Computed values

formula & space group & theory & remark & result \\
\hline
Na$_5$Nd$_4$Si$_4$O$_{16}$F & No. 82 & DFT (r2SCAN) & signs depend on the cell's orientation & second-harmonic coefficient (d31) -0.29 pm/V; second-harmonic coefficient (d14) 0.01 pm/V \\
GaAs$_3$O$_9$ & No. 9 & DFT (r2SCAN) & signs depend on the cell's orientation & second-harmonic coefficient (d32) -1.93 pm/V; second-harmonic coefficient (d11) -1.28 pm/V; second-harmonic coefficient (d33) 1.19 pm/V; second-harmonic coefficient (d31) 0.71 pm/V; second-harmonic coefficient (d13) 0.48 pm/V; second-harmonic coefficient (d12) -0.04 pm/V \\
Au3InTiTe4 & P-43m & DFT (r2SCAN) & signs depend on the cell's orientation & second-harmonic coefficient (d14) -145 pm/V \\
half-Heusler ScPdSb & - & DFT (r2SCAN) & signs depend on the cell's orientation & second-harmonic coefficient (d14) -216 pm/V \\
natrolite (Na$_2$Al$_2$Si$_3$O$_{10}$·2H$_2$O) & - & DFT (r2SCAN) & signs depend on the cell's orientation & second-harmonic coefficient (d31) -0.17 pm/V; second-harmonic coefficient (d32) 0.13 pm/V; second-harmonic coefficient (d33) 0.05 pm/V \\
tetragonal AgInS$_2$ & - & DFT (r2SCAN) & signs depend on the cell's orientation & second-harmonic coefficient (d14) 13.8 pm/V \\
ordered Mg$_{0.5}$Zn$_{0.5}$O & No. 156 & DFT (r2SCAN) & signs depend on the cell's orientation & second-harmonic coefficient (d33) -2.65 pm/V; second-harmonic coefficient (d22) -1.96 pm/V; second-harmonic coefficient (d31) 1.48 pm/V \\
YAlO3 & Pmc21 & DFT (r2SCAN) & signs depend on the cell's orientation & second-harmonic coefficient (d33) 0.88 pm/V; second-harmonic coefficient (d31) -0.55 pm/V; second-harmonic coefficient (d32) -0.07 pm/V \\
BiGaTe & No. 6 & DFT (r2SCAN) & signs depend on the cell's orientation & second-harmonic coefficient (d12) -47.0 pm/V; second-harmonic coefficient (d11) 38.1 pm/V; second-harmonic coefficient (d32) 26.9 pm/V; second-harmonic coefficient (d31) 17.4 pm/V; second-harmonic coefficient (d33) 14.0 pm/V; second-harmonic coefficient (d13) -8.61 pm/V \\
BiCuMo2O8 & P1 & DFT (r2SCAN) & signs depend on the cell's orientation & second-harmonic coefficient (d14) 5.81 pm/V; second-harmonic coefficient (d13) 5.11 pm/V; second-harmonic coefficient (d23) -3.99 pm/V; second-harmonic coefficient (d33) -0.80 pm/V \\
Lu$_3$Y$_{13}$O$_{24}$ & No. 1 & DFT (r2SCAN) & signs depend on the cell's orientation & second-harmonic coefficient (d23) 0.07 pm/V; second-harmonic coefficient (d22) -0.07 pm/V; second-harmonic coefficient (d11) -0.06 pm/V; second-harmonic coefficient (d12) 0.04 pm/V; second-harmonic coefficient (d14) 0.02 pm/V; second-harmonic coefficient (d31) -0.02 pm/V \\
NH$_4$In(HPO$_3$)$_2$ & No. 186 & DFT (r2SCAN) & signs depend on the cell's orientation & second-harmonic coefficient (d33) 0.23 pm/V; second-harmonic coefficient (d31) 0.06 pm/V \\
HgZnS2 & Pmn21 & DFT (r2SCAN) & signs depend on the cell's orientation & second-harmonic coefficient (d32) -45.6 pm/V; second-harmonic coefficient (d31) 36.1 pm/V; second-harmonic coefficient (d33) -8.31 pm/V \\
K$_2$PbO$_3$ & No. 36 & DFT (r2SCAN) & signs depend on the cell's orientation & second-harmonic coefficient (d32) -6.60 pm/V; second-harmonic coefficient (d33) 2.70 pm/V; second-harmonic coefficient (d31) 2.36 pm/V \\
gamma-SeO$_2$ & No. 26 & DFT (r2SCAN) & signs depend on the cell's orientation & second-harmonic coefficient (d33) -6.45 pm/V; second-harmonic coefficient (d31) -6.04 pm/V; second-harmonic coefficient (d32) -1.53 pm/V \\
CaZr(AsO$_4$)$_2$ & No. 119 & DFT (r2SCAN) & signs depend on the cell's orientation & second-harmonic coefficient (d31) -2.88 pm/V \\
BeCdGe$_2$P$_4$ & No. 82 & DFT (r2SCAN) & signs depend on the cell's orientation & second-harmonic coefficient (d14) -69.8 pm/V; second-harmonic coefficient (d31) -13.6 pm/V \\
YAgTe$_2$ & No. 113 & DFT (r2SCAN) & signs depend on the cell's orientation & second-harmonic coefficient (d14) -0.88 pm/V \\
MgZrO$_3$ & No. 161 & DFT (r2SCAN) & signs depend on the cell's orientation & second-harmonic coefficient (d33) -7.97 pm/V; second-harmonic coefficient (d22) 2.09 pm/V; second-harmonic coefficient (d31) 0.64 pm/V \\
CuAu-ordered CuAlS$_2$ & - & DFT (r2SCAN) & signs depend on the cell's orientation & second-harmonic coefficient (d31) 7.55 pm/V \\
Hf$_2$(AsO$_4$)$_2$(SO$_4$) & No. 9 & DFT (r2SCAN) & signs depend on the cell's orientation & second-harmonic coefficient (d11) 0.29 pm/V; second-harmonic coefficient (d12) -0.18 pm/V; second-harmonic coefficient (d13) 0.13 pm/V; second-harmonic coefficient (d31) 0.11 pm/V; second-harmonic coefficient (d32) -0.09 pm/V; second-harmonic coefficient (d33) 0.02 pm/V \\
monoclinic Cu2SiS3 & Cc & DFT (r2SCAN) & signs depend on the cell's orientation & second-harmonic coefficient (d33) 24.0 pm/V; second-harmonic coefficient (d32) 18.0 pm/V; second-harmonic coefficient (d12) -15.6 pm/V; second-harmonic coefficient (d11) 12.9 pm/V; second-harmonic coefficient (d13) -8.97 pm/V; second-harmonic coefficient (d31) 7.86 pm/V \\
Ca$_2$Bi$_{10}$O$_{17}$ & No. 1 & DFT (r2SCAN) & signs depend on the cell's orientation & second-harmonic coefficient (d13) -0.59 pm/V; second-harmonic coefficient (d14) -0.53 pm/V; second-harmonic coefficient (d31) -0.41 pm/V; second-harmonic coefficient (d23) 0.33 pm/V \\
Na$_3$La$_2$(BO$_3$)$_3$ & No. 38 & DFT (r2SCAN) & signs depend on the cell's orientation & second-harmonic coefficient (d33) 1.79 pm/V; second-harmonic coefficient (d31) -1.73 pm/V; second-harmonic coefficient (d32) -0.54 pm/V \\